- amorphous oxide with a metal composition of In:Ga:Zn = 3:2:1, Zn atom (bonded to 4 O; 3.53 Å from the defect) at an O vacancy (charge 0; the missing O was bonded to 3 In; nearest metals In at 1.7 Å, In at 2.0 Å, In at 2.3 Å, Ga at 3.0 Å and Ga at 3.5 Å): r2SCAN (remark: such values missed their lab check; a learned potential made the glass; the sign means little, as η is near 1) ⁶⁷Zn quadrupolar coupling constant C_Q -7.4 MHz, asymmetry η_Q of the quadrupole coupling tensor 0.97
- amorphous oxide of Ga and Zn in the atomic ratio 1:1, Zn atom (bonded to 4 O; 3.70 Å from the defect) at interstitial H (charge +1; as a hydroxyl; nearest metals Zn at 2.3 Å, Zn at 2.3 Å, Ga at 2.4 Å, Zn at 2.5 Å and Ga at 3.0 Å): r2SCAN (remark: such values missed their lab check; a learned potential made the glass) ⁶⁷Zn quadrupolar coupling constant C_Q 22.5 MHz, asymmetry η_Q of the quadrupole coupling tensor 0.61
- amorphous In-Zn oxide (In:Zn = 1:5), Zn atom (with a share of the trapped electrons; neighbours O at 1.95, 1.95 and 2.25 Å; nearest metal Zn at 2.35 Å; 2.14 Å from the defect) at an O vacancy holding one H (charge -1; as H on metal; the missing O was bonded to 1 In and 3 Zn; nearest metals Zn at 1.9 Å, Zn at 2.0 Å, Zn at 2.1 Å, In at 2.6 Å and Zn at 3.1 Å): r2SCAN (remark: such values missed their lab check; a learned potential made the glass; metals trap two of the electrons, and in HSE06 such forms are almost never as stable as charge +1) ⁶⁷Zn quadrupolar coupling constant C_Q 31.9 MHz, asymmetry η_Q of the quadrupole coupling tensor 0.81
- amorphous oxide of In and Zn in the atomic ratio 1:2, Zn atom (bonded to 4 O; to 5 O without the defect; 2.87 Å from the defect) at an O vacancy with one H 2.9 Å away (charge -1; as H on metal; the missing O was bonded to 1 In and 3 Zn; the metals nearest to the vacant site are Zn at 1.5 Å, Zn at 1.6 Å, Zn at 1.9 Å, In at 2.7 Å and In at 2.9 Å): r2SCAN (remark: such values missed their lab check; a learned potential made the glass; metals trap two of the electrons, and in HSE06 such forms are almost never as stable as charge +1) ⁶⁷Zn quadrupolar coupling constant C_Q -18.4 MHz, asymmetry η_Q of the quadrupole coupling tensor 0.65
- amorphous In-Zn oxide (In:Zn = 2:1), Zn atom (bonded to 4 O; 3.83 Å from the defect) at interstitial H (charge -1; as H on metal; nearest metals In at 2.0 Å, In at 2.1 Å, In at 2.8 Å, In at 3.0 Å and Zn at 3.0 Å): HSE06 on r2SCAN geometries (remark: such values missed their lab check; a learned potential made the glass; usually not the lowest form at this charge; includes a lasting rearrangement of the glass) ⁶⁷Zn quadrupolar coupling constant C_Q 23.7 MHz
- amorphous oxide of Ga and Zn in the atomic ratio 1:2, Zn atom (bonded to 4 O at 1.93 to 2.04 Å) (the higher in coupling of 2 such), defect-free, quenched sample 4: HSE06 on r2SCAN geometries (remark: such values missed their lab check; a learned potential made the glass) ⁶⁷Zn quadrupolar coupling constant C_Q 16.7 MHz
- amorphous oxide of Ga and Zn in the atomic ratio 1:5, Zn atom (bonded to 4 O at 1.94 to 2.14 Å), defect-free, quenched sample 6: r2SCAN (remark: such values missed their lab check; a learned potential made the glass) ⁶⁷Zn quadrupolar coupling constant C_Q -18.2 MHz, asymmetry η_Q of the quadrupole coupling tensor 0.65
- amorphous In-Zn oxide (In:Zn = 1:1), Zn atom (neighbours O at 1.92, 1.96 and 1.97 Å; H at 1.64 Å; nearest metal Zn at 2.71 Å; 1.64 Å from the defect) at interstitial H (charge -1; as H on metal; nearest metals Zn at 1.6 Å, In at 1.9 Å, Zn at 2.2 Å, In at 3.2 Å and In at 3.2 Å): LAK on r2SCAN geometries (remark: such values missed their lab check; a learned potential made the glass; usually not the lowest form at this charge) ⁶⁷Zn quadrupolar coupling constant C_Q -10.1 MHz, asymmetry η_Q of the quadrupole coupling tensor 0.71
- amorphous oxide with a metal composition of In:Ga:Zn = 1:4:1, Zn atom (bonded to 4 O; 3.89 Å from the defect) at an O vacancy (charge +2; the missing O was bonded to 1 In and 2 Ga; nearest metals Ga at 2.6 Å, In at 2.6 Å, Ga at 2.8 Å, Ga at 3.0 Å and Ga at 3.2 Å): HSE06 on r2SCAN geometries (remark: such values missed their lab check; a learned potential made the glass) ⁶⁷Zn quadrupolar coupling constant C_Q 29.9 MHz
- amorphous oxide with a metal composition of In:Ga:Zn = 2:1:3, Zn atom (bonded to 3 O; to 4 O without the defect; 1.98 Å from the defect) at an O vacancy holding one H (charge -1; as H on metal; the missing O was bonded to 1 In and 3 Zn; nearest metals In at 1.6 Å, Zn at 2.0 Å, Zn at 2.0 Å, Zn at 2.2 Å and Zn at 3.1 Å): LAK on r2SCAN geometries (remark: such values missed their lab check; a learned potential made the glass; it may ionize in a larger cell; metals trap two of the electrons, and in HSE06 such forms are almost never as stable as charge +1) ⁶⁷Zn quadrupolar coupling constant C_Q -11.6 MHz
- amorphous oxide with a metal composition of In:Ga:Zn = 1:3:6, Zn atom (bonded to 4 O; 3.93 Å from the defect) at an O vacancy with one H 3.6 Å away (charge -1; as H on metal; the missing O was bonded to 4 Zn; the metals nearest to the vacant site are Zn at 1.6 Å, In at 1.6 Å, Zn at 1.9 Å, Zn at 3.3 Å and Zn at 3.5 Å): r2SCAN (remark: such values missed their lab check; a learned potential made the glass; metals trap two of the electrons, and in HSE06 such forms are almost never as stable as charge +1) ⁶⁷Zn quadrupolar coupling constant C_Q 26.9 MHz, asymmetry η_Q of the quadrupole coupling tensor 0.57
- amorphous In-Ga-Zn oxide (In:Ga:Zn = 5:1:3), Zn atom (bonded to 5 O; 2.30 Å from the defect) at interstitial H (charge -1; as a hydroxyl; nearest metals Zn at 2.3 Å, In at 2.6 Å, Ga at 2.8 Å, In at 2.9 Å and Zn at 3.0 Å): LAK on r2SCAN geometries (remark: such values missed their lab check; a learned potential made the glass; it may ionize in a larger cell; metals trap two of the electrons, and in HSE06 such forms are almost never as stable as charge +1) ⁶⁷Zn quadrupolar coupling constant C_Q -11.6 MHz
- amorphous oxide of Ga and Zn in the atomic ratio 5:1, Zn atom (bonded to 5 O; 3.65 Å from the defect) at interstitial H (charge +1; as a hydroxyl; nearest metals Ga at 2.4 Å, Ga at 2.5 Å, Ga at 2.9 Å, Ga at 3.0 Å and Ga at 3.0 Å): HSE06 on r2SCAN geometries (remark: such values missed their lab check; a learned potential made the glass) ⁶⁷Zn quadrupolar coupling constant C_Q -11.3 MHz
- amorphous oxide with a metal composition of In:Ga:Zn = 5:1:6, Zn atom (bonded to 3 O; to 4 O without the defect; 1.78 Å from the defect) at an O vacancy holding one H (charge -1; as H on metal; the missing O was bonded to 2 In and 2 Zn; nearest metals Zn at 1.8 Å, In at 1.9 Å, In at 1.9 Å, Zn at 2.5 Å and Zn at 3.1 Å): HSE06 on r2SCAN geometries (remark: such values missed their lab check; a learned potential made the glass; the structure isn't a minimum in HSE06; metals trap two of the electrons, and in HSE06 such forms are almost never as stable as charge +1) ⁶⁷Zn quadrupolar coupling constant C_Q -9.9 MHz
- amorphous oxide with a metal composition of In:Ga:Zn = 1:1:4, Zn atom (bonded to 4 O; to 5 O without the defect; 1.98 Å from the defect) at an O vacancy (charge +2; the missing O was bonded to 1 Ga and 3 Zn; nearest metals Ga at 1.8 Å, Zn at 2.0 Å, Zn at 2.3 Å, Zn at 2.5 Å and Ga at 2.9 Å): LAK on r2SCAN geometries (remark: such values missed their lab check; a learned potential made the glass) ⁶⁷Zn quadrupolar coupling constant C_Q -28.9 MHz
- amorphous oxide with a metal composition of In:Ga:Zn = 10:1:1, Zn atom (bonded to 4 O; to 5 O without the defect; 3.32 Å from the defect) at an O vacancy holding one H (charge +1; as H on metal; the missing O was bonded to 3 In and 1 Zn; nearest metals In at 2.2 Å, In at 2.3 Å, Zn at 2.7 Å, In at 2.7 Å and Zn at 3.6 Å): r2SCAN (remark: such values missed their lab check; a learned potential made the glass; the sign means little, as η is near 1) ⁶⁷Zn quadrupolar coupling constant C_Q 20.6 MHz, asymmetry η_Q of the quadrupole coupling tensor 0.92
- InGaZnO4 (amorphous, quench rate = 270 K/ps), Zn atom (bonded to 4 O; 3.58 Å from the defect) at an O vacancy with one H 2.7 Å away (charge -1; as H on metal; the missing O was bonded to 1 In, 1 Ga and 1 Zn; the metals nearest to the vacant site are In at 1.3 Å, Ga at 1.6 Å, Zn at 2.7 Å, In at 3.1 Å and Ga at 3.4 Å): r2SCAN (remark: such values missed their lab check; a learned potential made the glass; metals trap two of the electrons, and in HSE06 such forms are almost never as stable as charge +1) ⁶⁷Zn quadrupolar coupling constant C_Q 25.9 MHz, asymmetry η_Q of the quadrupole coupling tensor 0.43
- amorphous oxide of In and Zn in the atomic ratio 1:3, Zn atom (bonded to 4 O; 3.63 Å from the defect) at an O vacancy holding one H (charge -1; as H on metal; the missing O was bonded to 2 In and 2 Zn; nearest metals Zn at 2.1 Å, In at 2.2 Å, In at 2.3 Å, Zn at 2.8 Å and Zn at 3.0 Å): HSE06 on r2SCAN geometries (remark: such values missed their lab check; a learned potential made the glass; it may ionize in a larger cell; metals trap two of the electrons, and in HSE06 such forms are almost never as stable as charge +1) ⁶⁷Zn quadrupolar coupling constant C_Q 22.7 MHz
- amorphous Ga-Zn oxide (Ga:Zn = 2:1), Zn atom (neighbours O at 1.92, 1.98 and 2.08 Å; H at 1.75 Å; nearest metal Zn at 2.95 Å; 1.75 Å from the defect) at an O vacancy with one H 3.0 Å away (charge -1; as H on metal; the missing O was bonded to 2 Ga and 2 Zn; the metals nearest to the vacant site are Ga at 1.1 Å, Ga at 1.7 Å, Zn at 2.5 Å, Ga at 3.2 Å and Zn at 3.4 Å): LAK on r2SCAN geometries (remark: such values missed their lab check; a learned potential made the glass; metals trap two of the electrons; includes a lasting rearrangement of the glass) ⁶⁷Zn quadrupolar coupling constant C_Q -20.9 MHz, asymmetry η_Q of the quadrupole coupling tensor 0.84
- amorphous oxide with a metal composition of In:Ga:Zn = 1:2:1, Zn atom (bonded to 4 O; 3.43 Å from the defect) at interstitial H (charge +1; as a hydroxyl; nearest metals Zn at 2.3 Å, In at 2.4 Å, Ga at 2.6 Å, In at 2.6 Å and Ga at 2.8 Å): LAK on r2SCAN geometries (remark: such values missed their lab check; a learned potential made the glass) ⁶⁷Zn quadrupolar coupling constant C_Q 24.4 MHz
- amorphous In-Ga-Zn oxide (In:Ga:Zn = 2:3:1), Zn atom (neighbours O at 1.90, 1.92, 2.01 and 2.08 Å; nearest metal Ga at 3.01 Å; 2.35 Å from the defect) at an O vacancy (charge +2; the missing O was bonded to 2 In, 1 Ga and 1 Zn; nearest metals In at 2.3 Å, Zn at 2.3 Å, In at 2.9 Å, Ga at 2.9 Å and Ga at 3.4 Å): r2SCAN (remark: such values missed their lab check; a learned potential made the glass) ⁶⁷Zn quadrupolar coupling constant C_Q 26.7 MHz, asymmetry η_Q of the quadrupole coupling tensor 0.82